1. O vacancy in the vicinity of the a-In3GaZn2O8/a-Al2O3 interface, 1.3 Å into the amorphous In3GaZn2O8 from interface 1: HSE06 (remark: one site in one model; one charge is only metastable; the glass itself may hold the carrier; a nearby site is lower; a lower state of another sort isn't counted; a lower structure may be missing; this method missed its lab check) Fermi level above the amorphous In3GaZn2O8 VBM at which charge states +2 and 0 have equal formation energy 2.75 eV
2. V_O with added H near the a-HfO2/a-In3GaZn2O8 interface, 1.2 Å into the amorphous In3GaZn2O8 from interface 1: HISS (remark: one site in one model; the passivant doesn't stay bonded at the defect; the same calculation in HSE06 missed its lab check) Fermi level above the amorphous In3GaZn2O8 VBM at which charge states +2 and +1 have equal formation energy 1.91 eV